{"formula": "V5MoMn4", "sg": "P4/mmm, no. 123", "case": "(101) face, 8.5 Å thin film", "xc": "DFT-PBEsol", "E_surf [J m-2]": 3.59}
{"formula": "NiSi", "sg": "Pmmn, no. 59", "case": "(100) face, 8.8 Å thin film", "xc": "r2SCAN+rVV10", "remark": "doubtful: it includes the strain energy of another functional's geometry", "E_surf [J m-2]": 1.90}
{"formula": "K2N2F", "sg": "C2/m, no. 12", "case": "(010) face, 5.7 Å thin film", "xc": "DFT-PBEsol", "E_surf [J m-2]": 0.28}
{"formula": "W6Mo", "sg": "I4/mmm, no. 139", "case": "(100) face, 7.9 Å thin film", "xc": "DFT-r2SCAN", "remark": "doubtful: the cells may differ in a second way, such as a distortion that only some of them made, so their differences needn't come from the stated change", "E_surf [J m-2]": 4.30}
{"formula": "ordered CoSn0.5Ge0.5", "sg": "P21/c, no. 14", "case": "(001) face, 13.4 Å thin film", "xc": "HISS", "remark": "doubtful: it includes the strain energy of another functional's geometry", "E_surf [J m-2]": 2.34}
{"formula": "MgGa2", "sg": "I4/mmm, no. 139", "case": "(110) face, 6.4 Å thin film", "xc": "PBEsol+D3(BJ)", "remark": "doubtful: it includes the strain energy of another functional's geometry", "E_surf [J m-2]": 1.01}
{"formula": "trigonal Na3InCl6", "case": "(0001) face, 18.5 Å thin film", "xc": "DFT-PBEsol", "E_surf [J m-2]": 0.10}
{"formula": "Cs2TiClBr5", "sg": "I4mm", "case": "(100) surface, 7.5 Å film", "xc": "DFT-PBEsol", "E_surf [J m-2]": 0.09}
{"formula": "Sc6BiSe3", "sg": "P21/m", "case": "(010) surface, 7.7 Å film", "xc": "DFT-PBEsol", "E_surf [J m-2]": 1.07}
{"formula": "Fe5Ir4", "sg": "I4/mmm, no. 139", "case": "(110) face, 11.0 Å thin film", "xc": "MACE-MPA-0 (machine-learned potential)", "E_surf [J m-2]": 2.42}
{"formula": "ZrZn3", "sg": "P63/mmc, no. 194", "case": "(0001) face, 8.6 Å thin film", "xc": "HISS", "remark": "doubtful: it includes the strain energy of another functional's geometry", "E_surf [J m-2]": 1.55}
{"formula": "NbRh2Zn", "sg": "I4/mmm", "case": "(100) surface, 4.0 Å film", "xc": "r2SCAN+D3(BJ)-ATM", "E_surf [J m-2]": 2.54}
{"formula": "Pt5P2", "sg": "C2/c, no. 15", "case": "(001) face, 7.3 Å thin film", "xc": "DFT-PBEsol", "E_surf [J m-2]": 1.59}
{"formula": "Zr2Si", "sg": "I4/mmm, no. 139", "case": "(100) face, 5.8 Å thin film", "xc": "r2SCAN+rVV10", "E_surf [J m-2]": 2.10}
{"formula": "K3InBr4", "sg": "I4/mmm", "case": "(100) surface, 13.1 Å film", "xc": "DFT-r2SCAN", "E_surf [J m-2]": 0.11}
{"formula": "MgS2", "sg": "R-3m", "case": "(11-20) surface, 9.8 Å film", "xc": "r2SCAN+D4", "remark": "doubtful: it includes the strain energy of another functional's geometry", "E_surf [J m-2]": 0.78}
{"formula": "LaCrF6", "sg": "Fm-3m, no. 225", "case": "(001) face, 4.2 Å thin film", "xc": "DFT-r2SCAN", "E_surf [J m-2]": 0.69}
{"formula": "Rb2Co2NiS4", "sg": "Fmmm, no. 69", "case": "(110) face, 4.9 Å thin film", "xc": "HSE12s", "remark": "doubtful: it includes the strain energy of another functional's geometry", "E_surf [J m-2]": 0.48}
{"formula": "L12 TaRh3", "case": "(111) face, 8.9 Å thin film", "xc": "DFT-r2SCAN", "E_surf [J m-2]": 2.62}
{"formula": "BaMgY2O5", "sg": "Immm, no. 71", "case": "(100) face, 3.8 Å thin film", "xc": "SevenNet-0 (machine-learned potential)", "E_surf [J m-2]": 0.97}
{"formula": "TaV2Co5", "sg": "I4/mmm, no. 139", "case": "(100) face, 7.2 Å thin film", "xc": "DFT-HSE06", "remark": "doubtful: it includes the strain energy of another functional's geometry", "E_surf [J m-2]": 3.30}
{"formula": "BaReF6", "sg": "R-3m, no. 166", "case": "(11-20) face, 3.7 Å thin film", "xc": "PBEsol+SOC", "remark": "doubtful: it includes the strain energy of another functional's geometry", "E_surf [J m-2]": 0.21}
{"formula": "Ag2ClBr", "sg": "Fmm2", "case": "(110) surface, 8.1 Å film", "xc": "DFT (LDA)", "remark": "doubtful: it includes the strain energy of another functional's geometry", "E_surf [J m-2]": 0.21}
{"formula": "scheelite GdNbO4", "case": "(101) face, 9.4 Å thin film", "xc": "DFT-r2SCAN", "E_surf [J m-2]": 1.18}
{"formula": "Ni6SiS2", "sg": "I4mm, no. 107", "case": "(100) face, 3.5 Å thin film", "xc": "DFT-PBEsol", "E_surf [J m-2]": 1.51}
{"formula": "KNaRu2O6", "sg": "C2/c, no. 15", "case": "(001) face, 13.7 Å thin film", "xc": "BEEF-vdW", "remark": "not the ground state; doubtful: it includes the strain energy of another functional's geometry", "E_surf [J m-2]": 0.32}
{"formula": "SrCF", "sg": "C2/m, no. 12", "case": "(010) face, 4.1 Å thin film", "xc": "HSEsol", "remark": "doubtful: it includes the strain energy of another functional's geometry", "E_surf [J m-2]": 0.59}
{"formula": "Ta4MnSi", "sg": "P4/mcc, no. 124", "case": "(101) face, 7.8 Å thin film", "xc": "DFT-r2SCAN", "E_surf [J m-2]": 2.69}
{"formula": "Ca2CdBi2", "sg": "Cmc21, no. 36", "case": "(100) face, 9.5 Å thin film", "xc": "r2SCAN+D3(BJ)-ATM+SOC", "remark": "doubtful: it includes the strain energy of another functional's geometry", "E_surf [J m-2]": 0.81}
{"formula": "CrSi", "sg": "P4/nmm, no. 129", "case": "(101) face, 10.3 Å thin film", "xc": "DFT-PBEsol", "E_surf [J m-2]": 2.94}
{"formula": "PdNiIn3", "sg": "P-3m1, no. 164", "case": "(10-10) face, 11.5 Å thin film", "xc": "DFT-PBEsol", "E_surf [J m-2]": 1.33}
{"formula": "IrPt8", "sg": "I4/mmm", "case": "(110) surface, 11.7 Å film", "xc": "MACE-MPA-0 (machine-learned potential)", "E_surf [J m-2]": 1.95}